First-principles data

Within r2SCAN on HSE06 geometries, Al on Si's site next to interstitial Co in diamond cubic Si (Fd-3m) (charge 0, spin 1, about C3v symmetry, nucleus: Si with 4 Si at 2.35 to 2.36 Å, 4.48 Å from the atom with the most spin, mean of 6 alike) is found to have a Voronoi spin population of the atom of 0.011 electrons.
Within CCSD(T)//PBE0-D3(BJ), the gas-phase reaction NiMe2(tmeda) → NiMe(tmeda) + Me (tmeda: tetramethylethylenediamine) is found to have a BDE at 298 K of 227.8 kJ mol⁻¹.
fcc Al Σ9 (221)[1-10] symmetrical tilt grain boundary with Cu impurity (one segregated atom for every 0.96 nm² of boundary) was studied in RPBE (remark: the same calculation in r2SCAN missed its lab check), where its segregation energy at the preferred site with respect to the substitutional position in bulk Al (negative = exothermic) equals -0.28 eV.
the dissociation of adsorbed H2 into 2 H adatoms on Mo(110) with N(CH3)2 preadsorbed at 2.7 nm⁻² (supercell area of 1.12 nm²) was studied in rev-vdW-DF2 (remark: this method missed its lab check on clean surfaces' barriers; the top lies below the separated reactants or products), where its activation energy of the reverse reaction from the separately adsorbed products equals 1.10 eV, its apparent activation energy relative to the gas-phase reactant equals -0.41 eV and its difference in gas-referenced transition-state energy between the covered and clean surfaces (covered − clean) equals -0.08 eV.
Randomly placed Cl atoms on C sites in TaC (Fm-3m) (5.8 per 100 lattice sites, or 12% of the C sites) was studied in DFT (PBEsol), where its minimum interatomic distance r_min for Cl-Cl pairs equals 2.75 Å, its closest Cl···C contact equals 2.79 Å, its closest Cl···Ta contact equals 2.32 Å, its minimum interatomic distance r_min for C-C pairs equals 2.99 Å, its closest C···Ta contact equals 1.99 Å and its minimum interatomic distance r_min for Ta-Ta pairs equals 2.65 Å.
Within r2SCAN meta-GGA, a regular Si-N bond near the interface of nitrided SiO2 on 4H-SiC(11-20) (0.8 Å into the 4H-SiC from interface 1, total charge 0, reaction: among the atoms of Si-N + HF, a step that breaks F-H and forms Si-F and N-H) (remark: one path at one site in one model; a more direct path may be much lower; only H's modes are counted; not checked against measurements) is found to have a forward-barrier shift from zero-point motion with hydrogen of -0.105 eV, a zero-point energy contribution to the forward reaction barrier for deuterium of -0.074 eV, a change in reverse barrier height due to zero-point energy, H case of -0.141 eV, a zero-point vibrational energy correction to the reverse activation barrier, deuterium isotope of -0.100 eV, a reaction-energy shift from zero-point motion for ¹H of 0.036 eV and a ΔE_ZPE (reaction, D) of 0.025 eV.
Within r2SCAN on HSE06 geometries, V_N in Si2N2O (#36) (charge +2, spin 1/2, about C1 symmetry, nucleus: Si with 1 O at 1.59 Å and 2 N at 1.69 to 1.70 Å, with the most spin) (remark: this charge is never the stable one; the isotropic part lacks core polarization) is found to have an A_iso(²⁹Si) of -269 MHz and an anisotropic ²⁹Si hyperfine constant b (A∥ = a + 2b) of -28.6 MHz.
Within B2GP-PLYP-D3(BJ)//ωB97X-D3(BJ), the gas-phase dissociative electron attachment e⁻ + CoCl2(SMe2) → CoCl(SMe2)⁻ (as loosely held pieces) + Cl (remark: not checked against measurements; a ground state's spin is unsure) is found to have a thermodynamic threshold energy at 0 K of 2.60 eV.